Calculated properties

formula; space group; system; method; result
orthorhombic SrIrIn4; Pmma; (101) facet, Sr-terminated, with In beneath; r2SCAN; work function 3.2 eV
monoclinic Cu2ZnGeTe3S; Cm; F replacing Te, site 2a at 0.61 0 0.2; HSE06; "transition level above valence band (+1/-1) 0.34 eV; transition level below conduction band (+1/-1) 0.15 eV"
hexagonal lanthanum oxide; -; Al replacing La next to an O vacancy; PBE0; "transition level above valence band (+2/+1) 4.20 eV; transition level above valence band (+1/0) 4.78 eV; transition level above valence band (0/-1) 5.17 eV; transition level above valence band (-1/-2) 5.32 eV"
triclinic Ti2O(PO4)2; P-1; vanadium replacing Ti, site 2i at 0.14 0.38 0.31; r²SCAN with HSE06 band edges; "transition level above valence band (+1/0) 2.80 eV; transition level below conduction band (+1/0) 1.99 eV; transition level above valence band (0/-1) 3.72 eV; transition level below conduction band (0/-1) 1.08 eV"